First-principles data

With DFT-HSE06, we obtain for tetragonal scandium(III) nitride (P4₂/mnm, no. 136) a Γ-point frequency of the computational cell's topmost phonon branch of 681.7 cm⁻¹.
Calculations on RbTaSI4 (C2) with DFT-r2SCAN yield a Γ-point frequency of the computational cell's topmost phonon branch of 453.2 cm⁻¹.
With PET-OMat-S (machine-learned potential), we obtain for TaVPt2 (Fmmm) a Γ-point frequency of the computational cell's topmost phonon branch of 247.3 cm⁻¹.
Calculations on monoclinic NaAuBaTeSe (P2, no. 3) with DFT-r2SCAN yield a Γ-point frequency of the computational cell's topmost phonon branch of 223.0 cm⁻¹ and a mixing energy relative to NaAuBaSe₂ and NaAuBaTe₂ in the P2/c structure of 7.663 meV atom⁻¹.
With DFT-r2SCAN, we obtain for orthorhombic Cs₂KNaOI₂ (Immm, no. 71) a Γ-point frequency of the computational cell's topmost phonon branch of 273.5 cm⁻¹.
Calculations on monoclinic ordered NaHf₀.₅Zr₁.₅N₃ (Cm, no. 8) with DFT-r2SCAN yield a Γ-point frequency of the computational cell's topmost phonon branch of 672.9 cm⁻¹ and a mixing energy relative to NaHf₂N₃ and NaZr₂N₃ in the P-3m1 structure of 0.779 meV atom⁻¹.
Calculations on orthorhombic ordered In₀.₂₅Ga₀.₇₅P₀.₂₅Sb₀.₇₅ (Pmm2, no. 25) with DFT-r2SCAN yield a Γ-point frequency of the computational cell's topmost phonon branch of 324.7 cm⁻¹.
Calculations on triclinic Na₃InI₂Cl₄ (P-1, no. 2) with DFT-r2SCAN yield a Γ-point frequency of the computational cell's topmost phonon branch of 232.0 cm⁻¹ and a mixing energy relative to Na₃InCl₆ and Na₃InI₆ in the R-3 structure of 20.57 meV atom⁻¹.
Calculations on cubic calcium dichloride (Fm-3m, no. 225) with DFT-PBEsol yield a Γ-point frequency of the computational cell's topmost phonon branch of 194.3 cm⁻¹.
Calculations on ZnBeSe2 (I-42d) with SG4 yield a Γ-point frequency of the computational cell's topmost phonon branch of 530.3 cm⁻¹.
Calculations on monoclinic YClI₂ (C2/m, no. 12) with HSE06+D3 yield a Γ-point frequency of the computational cell's topmost phonon branch of 256.7 cm⁻¹.
With DFT-r2SCAN, we obtain for monoclinic Sc₇InO₁₂ (Pm, no. 6) a Γ-point frequency of the computational cell's topmost phonon branch of 676.2 cm⁻¹.